Computed values

scalar-relativistic MP2 predicts that a two-atom system of uncharged Li and N in free space (lowest electronic state found, relative to the separated-atom limit) (remark: not checked against measurements) has an interaction energy ΔE_int at 0.05 Å of 4502.7 eV, an interaction energy ΔE_int at 0.07 Å of 2905.3 eV, an interaction energy ΔE_int at 0.1 Å of 1772.9 eV, an interaction energy ΔE_int at 0.125 Å of 1274.7 eV, an interaction energy ΔE_int at 0.15 Å of 956.2 eV and an interaction energy ΔE_int at 0.2 Å of 577.7 eV.
HSE06 on r²SCAN geometries predicts that an In atom (bonded to 4 O; 3.61 Å from the defect) at interstitial H (charge -1; as H on metal; nearest metals Ga at 1.7 Å, Zn at 1.7 Å, Zn at 3.4 Å, In at 3.6 Å and Zn at 3.6 Å) in underdense amorphous InGaZnO4 of density 4.75 g/cm³ (remark: such values missed their lab check, which had only other elements; a learned potential made the glass; usually not the lowest form at this charge) has a ¹¹⁵In quadrupolar coupling constant C_Q of 396 MHz.
RPBE-D3//r²SCAN+rVV10 predicts that Hf(NEt2)4 adsorbed on Si(100)-(2×1), with one OH and one H on each dimer, and every OH on the same side of the row (coverage 0.42 per nm², reacted: HfC16H41N4 (with H from the surface, on O)) (remark: not checked against measurements; other products may be lower) has an adsorption energy of the reacted state relative to the gas-phase molecule (negative if exothermic) of -1.74 eV.
DFT (r2SCAN) gives a W_Ti-Vac_Ti pair in TiN (titanium nitride) (in the energetically most favorable arrangement on its migration route) (remark: a rival form or path lies close; not checked against measurements) an algebraically smallest eigenvalue of Pij, the elastic dipole tensor (positive if the crystal expands) of -5.1 eV, a middle principal value of the elastic dipole tensor Pij (positive = expands the crystal) of -5.1 eV and a maximum eigenvalue of the elastic dipole tensor Pij (positive = expansive) of -3.0 eV.
ωB97M-V/SMD//B3LYP-D4 predicts that the aqueous cleavage of the Si-Si bond of SiH2(OH)-SiH2PH2 (a cluster model of phosphorus-doped silicon) by water (3 further explicit waters, in pure water, direct path with no adduct) (remark: this method missed its lab check; the change with temperature is unreliable) has a largest free energy barrier at 80 °C measured from the reactants or any preceding minimum of 110.0 kJ mol⁻¹, a base-10 logarithm of the per-bond Eyring rate (s⁻¹) in neat water at 80 °C of -3.4, a largest free energy barrier at 160 °C measured from the reactants or any preceding minimum of 123.1 kJ mol⁻¹ and a base-10 logarithm of the per-bond Eyring rate (s⁻¹) in neat water at 160 °C of -1.9.
r²SCAN-D4//ωB97X-D3(BJ) predicts that Au(PF3)(g) + e⁻ → Au(g) + PF3⁻(g) (remark: not checked against measurements) has a thermochemical threshold at 0 K of 1.32 eV.
HSE06 on r²SCAN geometries gives an O atom (bonded to 1 In and 2 Ga at 1.85 to 2.24 Å) in amorphous InGaZnO_x (In/Ga/Zn molar ratio 5/1/3) (defect-free, melt-quenched sample 3) (remark: such values missed their lab check; a learned potential made the glass) a ¹⁷O C_Q of -4.96 MHz.
PBE0-D3(BJ)/SMD//B3LYP-D4 gives the reaction SiF3-OSi(OH)3 + HO2⁻ (aq, Si-O cleavage, anion O-O bond kept, SiO2 cluster model) (3 additional explicit H₂O, etchant at 1 mol L⁻¹, associative reaction path) (remark: this method missed its lab check; the change with temperature is unreliable) a log10 of the per-bond transition state theory rate in s⁻¹ at 80 °C in 1 M etchant of 3.7.
HSE06 on r²SCAN+rVV10 geometries predicts that Y_Hf–V_O complex at the 180° (010) domain wall in orthorhombic Pca2_1 Hf0.5Zr0.5O2 (with the tetragonal pattern reversed and the polar layers in register, which is locally Pbca, cations ordered in planes that alternate along c, charge +1, defect at (0, 0, 0) and (0.25, -0.25, -0.25) of the non-polar parent's cell, 3-fold O site, one defect per 53 Å² of wall) (remark: not checked against measurements; the defect partly reverses its neighbours; the defect changes its form as the wall passes; the defect's form is only metastable; uncorrected for its images' field, which can attract the wall) has an absolute energy difference between the two domains of 0.118 eV.
r²SCAN+rVV10 gives a 2-atom Rh cluster on bare NiAl(110) (lowest flat-lying form) a shortest Rh-Rh bond length in the cluster of 2.59 Å, a shortest distance to a surface Al atom of 2.32 Å, a cluster net charge from Bader analysis of -1.99 e, a sum of the Hirshfeld spin moments of the cluster atoms of 1.1 Bohr magnetons and a cluster–support adhesion energy, E_adh (gas-phase cluster fixed in the adsorbed geometry as reference, positive for binding) of 7.52 eV.
r²SCAN+rVV10 predicts that an individual Ne atom on an unsupported graphene layer without defects (remark: bonds of the sheet break open) has a ZPE correction to the energy of the transition state for passing through, relative to the free gas of 0.062 eV.
scalar-relativistic r²SCAN predicts that a two-atom system of uncharged H and Pb in free space (spin-polarized (unrestricted), lowest state found) has a ⟨S²⟩ value at R = 0.3 Å of 3.75, a ⟨S²⟩ value at R = 0.35 Å of 3.75, a ⟨S²⟩ value at R = 0.4 Å of 3.75, a ⟨S²⟩ value at R = 0.45 Å of 3.75, a ⟨S²⟩ value at R = 0.5 Å of 3.75 and a ⟨S²⟩ value at R = 0.6 Å of 3.75.
ωB97M-V/SMD//B3LYP-D4 gives the aqueous cleavage of the In-O bond of In(OH)2(H2O)-OZn(OH)(H2O)2 (a cluster model of an oxide of In, Ga, Zn or Sn, such as IGZO or ITO) by HF2⁻ (1 M etchant, 3 more waters treated explicitly, bond from the metal to the incoming group forms first) (remark: this method missed its lab check; the metal has fewer neighbors than in many solids, so may react far more easily than its film; the metal may hold too few waters; ωB97M-V's barriers on metals are below measured ones; forms with a further bridge, which can be much lower, were left out) a largest free energy barrier at 25 °C measured from the reactants or any preceding minimum of 34.9 kJ mol⁻¹ and a log10 of the per-bond transition state theory rate in s⁻¹ at 25 °C in 1 M etchant of 6.7.
RPBE//rev-vdW-DF2 gives the cyclo[C(CH2CH3)(SiCl2)CHCHCHCH](ad) → C2H5C5H4(ad) + SiCl2(ad) reaction on the Ni termination of δ-Ni2Si(100) (unit cell with b < a < c) (remark: not checked against measurements) an energy change of the surface reaction, each species adsorbed on its own of -0.15 eV.
HSE06-D3(BJ)//r²SCAN+rVV10 predicts that the etch step (*O)3Si(OH) + HCl(g) → (*O)3SiCl + H2O(g) (HCl replacing OH) on amorphous SiO2 with 4.1 OH per nm² (at a site where one Si atom starts bonded to O at 1.59, O at 1.61, O at 1.64, O at 1.65 Å, 1.45 nm² cell) (remark: not checked against measurements; one patch of a glass that a learned potential made; one site of one small amorphous model; the surface is metastable, as it has a lower form) has a binding energy of the reactant on the surface before reaction (negative if bound) of -0.49 eV, an energy change of reaction, separated reactants to products after desorption of 0.48 eV, an energy of reaction at the most favorable site found, from isolated reactants to desorbed products of 0.43 eV, a reaction energy to the adsorbed products, referenced to the separated reactants, excluding desorption of 0.25 eV and a desorption energy (E_des) of the gas-phase product of 0.23 eV.
transition-state theory on HSE06-D3(BJ)//r²SCAN+rVV10 gives the reaction O-H* + MoCl5 → O-MoCl4* + HCl at a full inhibitor layer of butyltrihydroxysilane (bound by Si(nBu)(OH)3 + OH* → SiC4H11O3* + H2O; 3.6 per nm²), less one molecule per cell, on amorphous Al2O3 surface bearing 7.2 OH groups per nm² (A = 1.11 nm², P = 10 Pa) (remark: not checked against measurements; a product has no bond to the surface, and might desorb; an unconfirmed saddle; one patch of a glass that a learned potential made; the reference layer relaxed to a lower form; the slab has a lower form; with estimated vibrations) a decadic logarithm of the reverse reaction rate constant, k in s⁻¹, at 400 °C of 10.8.
LAK on r²SCAN geometries predicts that an O atom (bonded to 1 In and 3 Zn; 3.26 Å from the defect) at an O vacancy (charge 0; the missing O was bonded to 1 In and 3 Zn; nearest metals In at 1.5 Å, Zn at 1.5 Å, Zn at 2.4 Å, Zn at 2.9 Å and In at 3.5 Å) in amorphous In-Ga-Zn oxide (In:Ga:Zn = 5:1:6) (remark: such values missed their lab check; a learned potential made the glass; it may ionize in a larger cell) has a ¹⁷O C_Q of 2.30 MHz.
DFT-PBEsol gives a molybdenum adatom on copper (110) (remark: the same calculation in r2SCAN+rVV10 missed its lab check on metal adatoms; the adatom is metastable, as it's lower once it enters or rearranges the surface; functionals disagree on its spin) an energy change on adsorbing an isolated atom on the surface (negative if bound) of -3.675 eV.
LC-ωPBE-D3(BJ)/SMD//B3LYP-D4 predicts that the aqueous etch step in which H2O, aided by the H2PO4⁻ ion, breaks the Si-O bond of the SiO2 model cluster Si(OSiH3)(OH)2-OSiH3 (3 additional explicit H₂O, etchant at 1 mol L⁻¹, associative reaction path) (remark: this method missed its lab check) has a G(reactant complex) − G(separated reactants) at 25 °C of 10.0 kJ mol⁻¹, a free energy of the Si–O bond-forming transition state TS1 relative to the isolated reactants at 25 °C of 60.2 kJ mol⁻¹, a relative free energy ΔG of the adduct IM1 at 25 °C (separated reactants taken as zero) of 45.6 kJ mol⁻¹, a Gibbs free energy change from the separated reactants to the second intermediate, an adduct, at 25 °C of 52.7 kJ mol⁻¹, a ΔG(isolated reactants → TS3) at 25 °C with Si-O bond breaking and H transfer in TS3 of 56.2 kJ mol⁻¹ and a product-complex free energy at 25 °C, referenced to the free reactants of 24.4 kJ mol⁻¹.
HSE06 on r²SCAN geometries gives an O atom (neighbours Ga at 1.83 Å (which has 3 O), Zn at 2.00 Å (5 O), Ga at 2.10 Å (5 O), Zn at 2.15 Å (5 O); 3.43 Å from the defect) at an O vacancy (charge +1; the missing O was bonded to 1 In, 1 Ga and 1 Zn; nearest metals Ga at 2.0 Å, Zn at 2.2 Å, In at 2.3 Å, In at 2.9 Å and Zn at 3.2 Å) in amorphous In-Ga-Zn oxide (In:Ga:Zn = 2:1:3) (remark: not checked against measurements; a learned potential made the glass; this form is never the stable one in HSE06) a ¹⁷O isotropic hyperfine coupling constant of -18.2 MHz, a principal ¹⁷O hyperfine coupling constant of smallest magnitude of -7.9 MHz, an oxygen-17 principal hyperfine parameter A of intermediate magnitude of -8.3 MHz and a ¹⁷O hyperfine tensor eigenvalue of greatest magnitude of -38.5 MHz.
optB88-vdW//rev-vdW-DF2 predicts that *Hf(NH2)Cl2 → *Hf(NH2)Cl + *Cl on the Hf/N-terminated HfN(100) facet (remark: this method puts whole depositions too far uphill; the program warned about an electronic state) has an energy change of the surface reaction, each species adsorbed on its own of -0.10 eV.
harmonic transition-state theory on r²SCAN+rVV10//rev-vdW-DF2 predicts that the reaction Rh(Me-amd)* + O* → Rh(CH3NC(CH3)NCH2)* + OH* on Rh(111) (Me-amd: N,N'-dimethylacetamidinate) (remark: the same calculation in rev-vdW-DF2 missed its lab check on barriers; the slab's lower magnetic state isn't used) has a log10 of the site-normalized forward rate constant in s⁻¹ at unit coverages, 200 °C of 2.2, a log10 of the site-normalized forward rate constant in s⁻¹ at unit coverages, 300 °C of 3.8, a log10 of the site-normalized forward rate constant in s⁻¹ at unit coverages, 400 °C of 5.0 and a log10 kb (s⁻¹ per site, unit coverages) at 300 °C of 2.3.
rev-vdW-DF2//r²SCAN+rVV10 gives a neutral As atom on P's site in clean InP(001)-2×4 with mixed dimers (2.77 nm² cell) (remark: r2SCAN+rVV10 missed its lab check) a segregation energy from the seventh atomic layer to the top atomic layer (negative if favourable) of -0.28 eV, a segregation energy from the seventh atomic layer to the third atomic layer (negative if favourable) of -0.11 eV and a segregation energy from the seventh atomic layer to the fifth atomic layer (negative if favourable) of -0.03 eV.
DFT (r2SCAN) predicts that indium-vacancy-assisted migration of indium-site gallium in InP (indium phosphide) (path: the lowest for long-range travel, charge -3) (remark: this method missed its lab check) has an activation energy for migration under hydrostatic strain, volume change -1.5% of 2.258 eV, an activation energy for migration under hydrostatic strain, volume change +1.5% of 2.262 eV, a minimum hopping barrier among orientations at ε_biaxial = -2% in the (001) plane of 2.065 eV, a minimum hopping barrier among orientations at ε_biaxial = +2% in the (001) plane of 2.117 eV, an activation energy for migration in the most favorable orientation, uniaxially stressed along [110] to -1% strain of 2.205 eV and an activation energy for migration in the most favorable orientation, uniaxially stressed along [110] to +1% strain of 2.241 eV.
r²SCAN-D4/SMD//B3LYP-D4 with 12 explicit outer waters gives [Ca(H2O)8]²⁺ + C2H4NO2⁻ = [Ca(C2H4NO2)(H2O)5]⁺ + 3 H2O (aqueous) (ligand, in any protonation state: glycinate) (remark: the same calculation in ωB97M-V/SMD missed its lab check; the method's mean absolute error on like measurements is 1.9 log units) a common logarithm of the equilibrium binding constant at 25 °C of 1.2.
optB86b-vdW gives a bilayer of α-In2Se3 (fourfold side up) on α-In2Se3 (fourfold side down) midway between AbBcA BaCcB and AbBcA CbAaC stacking (anion sites in capitals, lowest plane first, at a biaxial strain of +2%) (remark: not checked against measurements; sensitive to the choice of valence shells) a total energy relative to the AbBcA BaCcB stacking of 27.70 meV per unit cell and a spacing of the atomic planes bounding the van der Waals gap of 3.027 Å.
r²SCAN-D4//rev-vdW-DF2 gives solid-state Ni(C5H5)2 (molecular solid, space group P21/c, 2 f.u. per primitive cell, ordered approximation to the disordered crystal) (remark: the same calculation in rev-vdW-DF2 missed its lab check on differences between like compounds) a static-lattice sublimation energy of 76.4 kJ mol⁻¹, a sublimation enthalpy ΔH_sub at 298 K of 70.2 kJ mol⁻¹ and a D4 dispersion correction to the static sublimation energy of 46.4 kJ mol⁻¹.
r²SCAN+rVV10 gives the monoclinic P21/c phase of ZrO2 with 3.12% uncompensated vacancies on the O sublattice (Zr32O62 supercell in its lowest-energy orientation, clamped to the 0% biaxially strained (111) plane of the polar phase) (remark: not checked against measurements; the monoclinic phase is strongly distorted) a shortest pseudocubic lattice parameter of 5.095 Å, an intermediate pseudocubic lattice parameter of 5.182 Å and a pseudocubic long-axis length of 5.371 Å.
HSE06 on r²SCAN geometries gives an In atom (bonded to 6 O; 3.72 Å from the defect) at interstitial H (charge +1; as a hydroxyl; nearest metals Zn at 2.3 Å, In at 2.6 Å, In at 2.8 Å, In at 2.9 Å and Zn at 3.2 Å) in amorphous In-Zn-O with In:Zn = 1:2 (remark: such values missed their lab check, which had only other elements; a learned potential made the glass) a ¹¹⁵In quadrupolar coupling constant C_Q of 335 MHz.
RPBE on r²SCAN geometries gives Vac_Mo^{0} in orthorhombic Mo2C (dimolybdenum carbide) in No. 60 (rich limits from the elemental reference phases or the onset of spontaneous vacancy formation, neglecting secondary compound phases) (remark: not checked against measurements) a defect formation energy (Mo-rich) of 2.46 eV and a defect formation energy (C-rich) of 2.19 eV.
hybrid DFT (HSE06) gives Cu_Ti in anatase (titanium dioxide) (charge +2, spin 5/2, about Cs symmetry, nucleus: O with 1 Cu at 1.96 Å and 2 Ti at 2.10 to 2.32 Å, 1.96 Å from the atom with the most spin) (remark: a lower, rearranged state exists) a ¹⁷O Fermi contact term of -20.3 MHz, an anisotropic ¹⁷O hyperfine coupling constant b (A∥ = a + 2b) of -24.4 MHz, a ¹⁷O quadrupolar coupling constant CQ of -13.6 MHz, a quadrupolar asymmetry parameter ηQ of 0.54, a Voronoi spin population of the atom of 1.025 electrons and a l = 0 projected spin population in the atom's PAW sphere of 0.020 electrons.
B2GP-PLYP-D3(BJ)//ωB97X-D3(BJ) predicts that the gas-phase ion-pair formation e⁻ + AlH(iPr) → AlH⁻ + iPr⁺ + e⁻ (remark: not checked against measurements) has a thermochemical threshold at 0 K of 8.75 eV.